Simulation summary

Compound & Symmetry & System & Method & Remark & Formation energy [eV] \\
\hline
trigonal ordered Ga$_{0.75}$Al$_{0.25}$As & No. 156 & neutral antisite aluminum on the gallium sublattice (AlGa) (site 1 of 3), vs. pure elements, 32 atoms/cell & PBEsol & doubtful & -0.3 \\
trigonal Mo$_3$WS$_5$Se$_3$ & No. 156 & neutral antisite tungsten on the molybdenum sublattice (WMo) (site 3 of 3), vs. pure elements, 36 atoms/cell & SCAN & doubtful: it includes the strain energy of another functional's geometry & 0.4 \\
monoclinic Al$_5$GaNP$_2$As$_3$ & No. 8 & neutral antisite phosphorus on the arsenic sublattice (PAs) (site 2 of 3), vs. pure elements, 36 atoms/cell & PBE+D3(BJ) & doubtful: it includes the strain energy of another functional's geometry & -0.3 \\
orthorhombic Co$_3$NiSi$_8$ & No. 65 & neutral vacancy on the silicon sublattice (VSi) (next to 2 Co and 2 Ni), vs. pure elements, 24 atoms/cell & PBEsol & - & 2.7 \\
Pb2Sn2S3Se & P1 & neutral S-on-Se antisite, 32-atom cell, from the pure elements & PET-OMAD-S (machine-learned potential) & - & 0.0 \\
GeSnO4 & P21/c & neutral Li interstitial, 36-atom cell, from the pure elements & MACE-MPA-0 (machine-learned potential) & - & -1.6 \\
ZnIn2S4 & - & neutral In vacancy (4-fold site) in a sheet, 28-atom cell, from the pure elements & PW91 & - & 3.3 \\
monoclinic CdMnTe$_2$ & No. 8 & neutral vacancy on the tellurium sublattice (VTe) (next to 1 Cd and 3 Mn), vs. pure elements, 32 atoms/cell & LDA & doubtful: it includes the strain energy of another functional's geometry & 3.7 \\
monoclinic Sc$_6$InN$_7$ & No. 12 & neutral vacancy on the scandium sublattice (VSc) (site 1 of 3), vs. pure elements, 28 atoms/cell & LDA & doubtful: it includes the strain energy of another functional's geometry & 10.2 \\
trigonal ordered Cd$_{0.5}$Mg$_{0.5}$S & No. 156 & neutral vacancy on the sulfur sublattice (VS) (next to 3 Cd and 1 Mg), vs. pure elements, 36 atoms/cell & PET-OMat-S (machine-learned potential) & - & 2.6 \\
TiOsP & P31m & neutral P vacancy (next to 6 Os and 3 Ti), 27-atom cell, from the pure elements & PBE & doubtful: it includes the strain energy of another functional's geometry & 1.1 \\
orthorhombic Al$_3$NP$_2$ & No. 21 & neutral native phosphorus interstitial (P$_{i}$), vs. pure elements, 24 atoms/cell & PBEsol & - & 2.2 \\